Computed values

DFT-LDA predicts that Li_i^{0} in GeSb2Se2Te2 (R3m) (relative to the pure elements, supercell of 28 atoms) (remark: doubtful: it includes the strain energy of another functional's geometry) has a formation energy E_f of -1.32 eV.
DFT (PBEsol) predicts that a neutral Hf vacancy in HfIr3 (Pm-3m) (32-atom cell, Hf-rich) has a formation energy E_f of 6.60 eV.
DFT (PBEsol) gives V_P^{0} (site 2 of 2) in Ti2P (P-62m) (27-atom supercell, P-rich conditions) (remark: doubtful: it includes the strain energy of another functional's geometry) a formation energy E_f of 4.24 eV.
PBE+D3 gives V_As^{0} (next to 6 Te) in ordered AsSbSe0.5Te2.5 (Cm) (relative to the pure elements, supercell of 30 atoms) (remark: doubtful: it includes the strain energy of another functional's geometry) a formation energy E_f of 1.18 eV.
DFT (PBEsol) predicts that Cd_i^{0} in K2NiF4-type rubidium tetrachlorocadmate (relative to the pure elements, supercell of 35 atoms) has a formation energy E_f of 1.33 eV.
LAK gives Sn_Li^{0} (site 1 of 6) in Sn2Li7 (Cmmm) (36-atom supercell, Li-rich conditions) (remark: doubtful: it includes the strain energy of another functional's geometry) a formation energy E_f of 2.83 eV.
PET-OMat-S (machine-learned potential) gives a neutral N-on-C antisite in Hf2CN (R-3m) (28-atom cell, from the pure elements) a formation energy E_f of -1.45 eV.
MACE-MPA-0 (machine-learned potential) gives V_In^{0} in InSb (indium(III) antimonide) (P3m1) (36-atom supercell, Sb-rich conditions) a formation energy E_f of 1.07 eV.
DFT (PBE) predicts that a neutral As vacancy in In3P2As (P3m1) (24-atom cell, from the pure elements) (remark: doubtful) has a formation energy E_f of 2.23 eV.
MACE-MPA-0 (machine-learned potential) gives Li_Mg^{0} in Hg2Mg3Li3 (P-6m2) (relative to the pure elements, supercell of 24 atoms) a formation energy E_f of -0.21 eV.
DFT-LDA gives V_H^{0} in fluorite-type niobium dihydride (24-atom supercell, Nb-rich conditions) (remark: doubtful: it includes the strain energy of another functional's geometry) a formation energy E_f of 0.18 eV.
DFT (PBEsol) gives a neutral La vacancy in hexagonal LaCl3 (P63/m) (24-atom cell, La-rich) a formation energy E_f of 12.90 eV.
optB86b-vdW predicts that a neutral O interstitial in Ta2O5 (Cmmm) (28-atom cell, O-rich) (remark: doubtful: it includes the strain energy of another functional's geometry) has a formation energy E_f of 0.39 eV.
optB88-vdW predicts that V_Nb^{0} (site 4 of 4) in Nb4Ta2C3 (Cm) (relative to the pure elements, supercell of 27 atoms) (remark: doubtful: it includes the strain energy of another functional's geometry) has a formation energy E_f of 4.32 eV.
SevenNet-0 (machine-learned potential) predicts that V_O^{0} (site 2 of 2) in NbO2 (niobium dioxide) (I4_1/a) (24-atom supercell, Nb-rich conditions) has a formation energy E_f of 1.53 eV.
PET-OMAD-S (machine-learned potential) gives V_Li^{0} in Ag2Li (P2/m) (24-atom supercell, Li-rich conditions) a formation energy E_f of 1.25 eV.
DFT (PBEsol) gives V_P^{0} in InP (indium(III) phosphide) (32-atom supercell, In-rich conditions) a formation energy E_f of 2.27 eV.
DFT (r2SCAN) gives Al_Pt^{0} in fluorite-type platinum dialuminide (Fm-3m) (48-atom supercell, Al-rich conditions) a formation energy E_f of -0.01 eV.
DFT (PBEsol) predicts that V_Ga^{0} in ordered Ga0.5Al0.5P (P-4m2) (relative to the pure elements, supercell of 32 atoms) has a formation energy E_f of 4.65 eV.
SCAN gives V_N^{0} (next to 1 Al, 1 Ga and 2 Sc) in ordered Sc0.25Ga0.25Al0.5N (Pm) (relative to the pure elements, supercell of 32 atoms) (remark: doubtful: it includes the strain energy of another functional's geometry) a formation energy E_f of 3.87 eV.
DFT (PBEsol) gives H_i^{0} in ordered Sn0.125Si0.875 (R3m) (32-atom supercell, Sn-rich conditions) a formation energy E_f of 1.11 eV.
DFT (PBEsol) predicts that V_Zr^{0} in ordered Hf0.5Zr0.5O2 (Pc) (relative to the pure elements, supercell of 24 atoms) has a formation energy E_f of 17.03 eV.
PET-OMat-S (machine-learned potential) predicts that V_Pb^{0} in cotunnite (lead dichloride) (Pnma) (24-atom supercell, Cl-rich conditions) has a formation energy E_f of 0.03 eV.
PET-OMAD-S (machine-learned potential) gives a neutral Si-on-Pt antisite (next to 6 Si and 4 Ti) in TiPtSi2 (Pm) (32-atom cell, from the pure elements) a formation energy E_f of 1.61 eV.